Computed values

Crystal, Symmetry, Case, Theory, Remark, Result
c-Si, -, Mn(i) defect, r2SCAN with HSE06 band edges, -, unpaired electrons (charge +2) 5; unpaired electrons (charge +1) 4; unpaired electrons (charge 0) 3
TlCs, #70, "(001) slab, Cs-terminated, with Cs and 2 Tl beneath", r2SCAN, -, filled surface states above valence top 0.14 eV; tensile surface stress averaged over directions 0.2 N/m
BaSr3Co4O12, P1, "(011) surface, ending in BaSr over 2 O and, on the other side, ending in 2 Sr over 2 O", r2SCAN+U, -, mean surface energy 0.67 J/m²; mean tensile surface stress averaged over directions 1.0 N/m
SnMgF4, #2, "(1-10) slab, terminated by half a plane of Sn2F2, with F beneath, from the bulk band edges", r2SCAN, -, ionization potential 6.34 eV
Cd2Sr, #74, "(110) slab, Cd-terminated, with Sr beneath", r2SCAN, -, tensile surface stress averaged over directions 0.5 N/m
InMg2AgSe4, #121, "In(Mg) defect, in the growth that favours it most", r2SCAN+rVV10 with HSE06 band edges, further charges may be stable, formation energy with Fermi level in mid gap -0.05 eV
Pb2BO3Br, #150, "Pm(Pb) defect, in the growth that favours it most", r2SCAN with HSE06 band edges, -, formation energy with Fermi level in mid gap 0.73 eV
Ga2GeSe, #122, excess electron self-trapped as a small polaron, r2SCAN, no self-trapped carrier was found, trapping energy 0.00 eV